| Formula | Symmetry | System | Functional | Remark | 300 K thermal resistivity rise due to defects [m K/kW] |
|---|---|---|---|---|---|
| beta-Si3N4 | P63/m | Cr on Si's site, neutral, 2 unpaired electrons, 1e20 defects/cm³, averaged over directions | HSE06 (partly with r²SCAN force constants) + T-matrix and Boltzmann transport | the same calculation in r2SCAN missed its lab check; leaves out scattering by the defect's spin or reorientation; this method makes the pure crystal's conductivity far too high | 4.3 |